According to BEEF-vdW, tetragonal CoAg2Cu in P4/mmm has an elastic constant C33 of 123.7 GPa, an elastic constant C44 of 56.66 GPa, a largest spin moment on one atom of 1.839 μB, a Poisson's ratio (Hill average) of 0.337, a longitudinal speed of sound in a polycrystal of 4.049 km/s and a transverse speed of sound in a polycrystal of 2.009 km/s.
At the r2SCAN level, KTlCl2 in R-3m shows an elastic constant C33 of 28.33 GPa, an elastic constant C44 of 14.93 GPa, a Poisson's ratio (Hill average) of 0.319, a longitudinal speed of sound in a polycrystal of 2.824 km/s, a transverse speed of sound in a polycrystal of 1.457 km/s and an elastic Debye temperature of 152.7 K.